{"compound": "Sr₂ZnP₂", "space_group": "Pmmn", "method": "a calculation of effective masses (r2SCAN on HSE06's structure, without spin-orbit coupling)", "hole effective mass in the lightest direction [m₀]": 0.15, "largest principal effective mass of holes [m₀]": 2.78, "VB1–VB2 splitting at the VBM [eV]": 0.42, "minimum CB to CB+1 separation ΔE_min around the CBM [eV]": 0.67, "smallest separation ΔE_min to the next band for near-edge hole states [eV]": 0.29, "larger of mean me* and mean mh* at the r²SCAN level [m₀]": 0.39}